Simulation summary

We ran hybrid DFT (HSE06) on BiCa2NbO6 (Cmc2_1) and found that its calculated band gap is 4.3 eV. We ran hybrid DFT (HSE06) on Br6GeNa2Zn (R3) and found that its calculated band gap is 4.1 eV. When Pd3InAl2 (P4/mmm) is calculated with DFT (r2SCAN), the calculated band gap is 0.0 eV. When C21H17AsO (P2_1) is calculated with hybrid DFT (HSE06), the calculated band gap is 3.2 eV. We ran hybrid DFT (HSE06) on AlCu2Te4Tl (I-42m) and found that its calculated band gap is 0.4 eV. When CeCoCsSe3 (Cmcm) is calculated with hybrid DFT (HSE06), the calculated band gap is 1.4 eV. We ran hybrid DFT (HSE06) on HfP4Sr2U (P2/m) and found that its calculated band gap is 0.0 eV. We ran hybrid DFT (HSE06) on C14H14Cl2CuN2 (P-1) and found that its calculated band gap is 2.4 eV. When BaO3RhSr (C2/m) is calculated with hybrid DFT (HSE06), the calculated band gap is 0.0 eV. When Ba2Fe11Ge2O22 (P-3m1) is calculated with hybrid DFT (HSE06), the calculated band gap is 0.0 eV. We ran hybrid DFT (HSE06) on MnSiF6 (P21/c) and found that its calculated band gap is 6.8 eV. We ran hybrid DFT (HSE06) on Nb3O24P6Sb (R3) and found that its calculated band gap is 2.8 eV. We ran r2SCAN+rVV10 on RbAg2InBr6 (R3) and found that its calculated band gap is 1.6 eV. When As4CdMgSn2 (I-4) is calculated with hybrid DFT (HSE06), the calculated band gap is 0.8 eV. We ran hybrid DFT (HSE06) on K2Al2O3F2 (C2/m) and found that its calculated band gap is 5.8 eV. We ran DFT (r2SCAN) on Ca12Ag6Ga (Im-3) and found that its calculated band gap is 0.0 eV. When aluminium orthophosphate (AlPO4) (P2_1) is calculated with hybrid DFT (HSE06), the calculated band gap is 7.4 eV. Experimentally, AlPO4 (phase not stated) has an optical gap of 8.1 eV. When 1T-vanadium(IV) selenide is calculated with hybrid DFT (HSE06), the calculated band gap is 0.0 eV. We ran hybrid DFT (HSE06) on CaIr2 (P6_3/mmc) and found that its calculated band gap is 0.0 eV. Experimentally, CaIr2 (C15, Fd-3m) has a band gap of 0 eV (a metal, no gap). When CrMnS4 (P2/m) is calculated with r2SCAN+rVV10, the calculated band gap is 0.0 eV. When C20H30MnN16O4S2 (P-1) is calculated with hybrid DFT (HSE06), the calculated band gap is 3.0 eV. When CoCuHf6 (I4/mmm) is calculated with DFT (r2SCAN), the calculated band gap is 0.0 eV. When Cs4Pa3PuS12 (Im-3m) is calculated with hybrid DFT (HSE06) (remark: HSE06 closes the semilocal gap, though in our runs on magnetic salts it nearly always widened so narrow a gap, so its electrons may have settled in another state), the calculated band gap is 0.0 eV. When Nb3O24P6Si (R3) is calculated with hybrid DFT (HSE06), the calculated band gap is 1.2 eV. We ran hybrid DFT (HSE06) on C9H11N3O2 (P-1) and found that its calculated band gap is 4.5 eV. When Si(NH3)2F4·2NH3 (Cmce) is calculated with hybrid DFT (HSE06), the calculated band gap is 6.9 eV. When Na4Se5U (I4/m) is calculated with hybrid DFT (HSE06), the calculated band gap is 1.6 eV. We ran hybrid DFT (HSE06) on Ag2F8NiTl (P2/m) and found that its calculated band gap is 0.5 eV. We ran r2SCAN+rVV10 on BiLa3O (Pm-3m) and found that its calculated band gap is 0.0 eV. We ran GW (G₀W₀@r2SCAN) on Cs2PtSb2 (Cmcm) and found that its calculated band gap is 1.4 eV. When Br6CsNp (R-3m) is calculated with hybrid DFT (HSE06), the calculated band gap is 1.5 eV. We ran DFT (r2SCAN) on Sr2PtCu3As4 (P-4m2) and found that its calculated band gap is 0.0 eV.